* Sr3Sc2O5Te (P4/mmm): SevenNet-l3i5 (machine-learned potential) shear modulus (Hill average) 35.89 GPa, Young's modulus (Hill average) 93.63 GPa, elastic constant C11 145.8 GPa, elastic constant C12 92.76 GPa, elastic constant C13 46.15 GPa, elastic constant C33 95.07 GPa
* As1 B8 P3 Sb4 (C2): PET-OMAD-S (machine-learned potential) shear modulus (Hill average) 94.15 GPa, Young's modulus (Hill average) 226.9 GPa, Poisson's ratio (Hill average) 0.205, Vickers hardness (empirical estimate) 14.22 GPa, longitudinal speed of sound in a polycrystal 6.933 km/s, transverse speed of sound in a polycrystal 4.223 km/s
* Fr2NiH4 (I4/mmm): PET-MAD-S 1.6 (machine-learned potential) shear modulus (Hill average) 6.65 GPa, Young's modulus (Hill average) 17.10 GPa, elastic constant C11 20.90 GPa, elastic constant C12 8.10 GPa, elastic constant C13 7.51 GPa, elastic constant C33 34.35 GPa
* La1 P1 Sb1 Y1 (R3m): PET-OMAD-S (machine-learned potential) shear modulus (Hill average) 30.13 GPa, Young's modulus (Hill average) 78.66 GPa, elastic constant C11 102.4 GPa, elastic constant C12 38.34 GPa, elastic constant C13 58.09 GPa, elastic constant C33 94.30 GPa